formula	theory	result
Rh(111) with adsorbed RhCl(PF3)	rev-vdW-DF2	shortest bond from adsorbate Rh to surface Rh 2.47 Å; d(Cl_ads–Rh_surf), shortest 2.42 Å; d(P_ads–Rh_surf), shortest 2.22 Å; adsorbate Rh–Cl bond length 2.32 Å; adsorbate Rh–P bond length 2.38 Å; longest fluorine-phosphorus bond length in the adsorbate 1.62 Å
RhF5 adsorbed on Si-terminated MnP-type RhSi(011) (axes b < a < c)	rev-vdW-DF2	shortest bond from adsorbate Rh to surface Rh 2.70 Å; d(Rh_ads–Si_surf), shortest 2.81 Å; d(F_ads–Si_surf), shortest 1.69 Å; d(F_ads–Rh_surf), shortest 2.33 Å; longest rhodium-fluorine bond length in the adsorbate 2.20 Å